We ran r2SCAN on hcp Re and found that its resistivity–mean free path product along the worst axis is 6.98 ×10⁻¹⁶ Ω m².

When Hf2TaZn (P4/mmm) is calculated with r2SCAN, the resistivity–mean free path product along the worst axis is 27.9 ×10⁻¹⁶ Ω m².

We ran r2SCAN on YCu2Zn (Pnma) and found that its resistivity–mean free path product along the worst axis is 34.5 ×10⁻¹⁶ Ω m².

We ran r2SCAN on K3Zn2F9 (P-3m1) and found that its resistivity–mean free path product along the worst axis is 320 ×10⁻¹⁶ Ω m² and its transport spin polarization Pt is -100 %.

When Sr4RhCl3 (P2/c) is calculated with r²SCAN+rVV10, the resistivity–mean free path product along the worst axis is 452 ×10⁻¹⁶ Ω m².

When Ba2GaSn2 (C2/m) is calculated with r2SCAN, the resistivity–mean free path product along the worst axis is 105 ×10⁻¹⁶ Ω m².

We ran r2SCAN on TaW (Cmme) and found that its resistivity–mean free path product along the worst axis is 9.04 ×10⁻¹⁶ Ω m².

We ran r2SCAN on Ca2Cu4Ga2La (C2/m) and found that its resistivity–mean free path product along the worst axis is 26.6 ×10⁻¹⁶ Ω m².

We ran r2SCAN on Mg4Pd3 (R-3) and found that its resistivity–mean free path product along the worst axis is 12.3 ×10⁻¹⁶ Ω m².

When Sr6RhN (C2/m) is calculated with r²SCAN+rVV10, the resistivity–mean free path product along the worst axis is 57.4 ×10⁻¹⁶ Ω m² and the transport spin polarization Pt is -18 %.

When SbSn2Zr8 (C2/m) is calculated with r2SCAN, the resistivity–mean free path product along the worst axis is 28.8 ×10⁻¹⁶ Ω m².

When Ca3Ir (Cmcm) is calculated with r²SCAN+rVV10, the resistivity–mean free path product along the worst axis is 26.1 ×10⁻¹⁶ Ω m².

We ran r²SCAN+rVV10 on Sr2YZrAs4 (P2/m) and found that its resistivity–mean free path product along the worst axis is 51.5 ×10⁻¹⁶ Ω m².

We ran r2SCAN on AlCu7Se8 (C2) and found that its resistivity–mean free path product along the worst axis is 23.8 ×10⁻¹⁶ Ω m².

We ran r2SCAN on Sc3Si5 (Fdd2) and found that its resistivity–mean free path product along the worst axis is 30.6 ×10⁻¹⁶ Ω m².

We ran r²SCAN+rVV10 on LaFeP (P4/nmm) and found that its resistivity–mean free path product along the worst axis is 82.2 ×10⁻¹⁶ Ω m².

When CaZn2GaSi (I-4m2) is calculated with r2SCAN, the resistivity–mean free path product along the worst axis is 84.0 ×10⁻¹⁶ Ω m².

When La6ScZn2 (C2/m) is calculated with r2SCAN, the resistivity–mean free path product along the worst axis is 25.0 ×10⁻¹⁶ Ω m² and the transport spin polarization Pt is 4 %.

We ran r2SCAN on C2Hf4PS (P-6m2) and found that its resistivity–mean free path product along the worst axis is 38.4 ×10⁻¹⁶ Ω m².

We ran r2SCAN on Ag2LaPt2 (I4/mmm) and found that its resistivity–mean free path product along the worst axis is 22.7 ×10⁻¹⁶ Ω m².

When C4NbZr3 (R-3m) is calculated with r2SCAN, the resistivity–mean free path product along the worst axis is 19.3 ×10⁻¹⁶ Ω m².

We ran r2SCAN on La2RhCu3 (Pmm2) and found that its resistivity–mean free path product along the worst axis is 21.4 ×10⁻¹⁶ Ω m².

When Ag7Al3Zn2 (P2/m) is calculated with r2SCAN, the resistivity–mean free path product along the worst axis is 14.8 ×10⁻¹⁶ Ω m².

We ran r2SCAN on Ge3LaMn (I4mm) and found that its resistivity–mean free path product along the worst axis is 57.1 ×10⁻¹⁶ Ω m².

When B2DyRh3 (P6/mmm) is calculated with r2SCAN, the resistivity–mean free path product along the worst axis is 28.3 ×10⁻¹⁶ Ω m².

When BaPd4Al8 (I4/mmm) is calculated with r2SCAN, the resistivity–mean free path product along the worst axis is 25.2 ×10⁻¹⁶ Ω m².

We ran r2SCAN on S2Sc6SeTe3 (C2/m) and found that its resistivity–mean free path product along the worst axis is 129 ×10⁻¹⁶ Ω m².

We ran r2SCAN on Ag9Mg2Sn (P4/mmm) and found that its resistivity–mean free path product along the worst axis is 21.2 ×10⁻¹⁶ Ω m².

We ran r²SCAN+rVV10 on Bi3LaTi (Pbcm) and found that its resistivity–mean free path product along the worst axis is 180 ×10⁻¹⁶ Ω m².

We ran r2SCAN on Cu3La3Zn8 (Immm) and found that its resistivity–mean free path product along the worst axis is 27.3 ×10⁻¹⁶ Ω m².

When GaMg14Si (P-6m2) is calculated with r2SCAN, the resistivity–mean free path product along the worst axis is 15.2 ×10⁻¹⁶ Ω m².

We ran r2SCAN on Hf3Zr3Al2 (R32) and found that its resistivity–mean free path product along the worst axis is 16.2 ×10⁻¹⁶ Ω m² and its transport spin polarization Pt is 6 %.